Calculated properties

At the r2SCAN level, SnO2 (P42/mnm) with Ta on 6.25% of the Sn sites (1.7×10²¹ cm⁻³) (periodic array of neutral dopants, at the undoped r2SCAN lattice, no spin-orbit coupling) (remark: not checked against measurements) shows a mean energy of the third-lowest Ta d level in the conduction band (above the valence band edge) of 4.56 eV, a bottom of the third-lowest Ta d level in the conduction band (above the valence band edge) of 4.10 eV, a top of the third-lowest Ta d level in the conduction band (above the valence band edge) of 4.79 eV, a filling of the third-lowest Ta d level in the conduction band of 0.0 % and a share on Ta of the third-lowest Ta d level in the conduction band of 63 %.